{"compound": "Al4As4GaSb", "space_group": "Imm2", "method": "HSE", "first-shell As bond distance (max.) [angstrom]": 2.478}
{"compound": "BiCa2CdP", "space_group": "Cmc21", "system": "uniaxial ε_[100] = -2.25%, ε⊥ = 0", "method": "GGA-PBEsol", "ΔE vs. the undeformed cell [meV atom⁻¹]": 4.592, "uniaxial stress (tension positive) [GPa]": -2.376}
{"compound": "LaPb", "space_group": "I41/amd", "method": "HSE", "DOS within ~0.2 eV of EF [states/eV per atom]": 0.537, "average vF [10⁵ m/s]": 6.196}
{"compound": "Ca3O12SrTi4", "space_group": "Amm2", "method": "HSE12", "calculated band-gap energy [eV]": 4.09}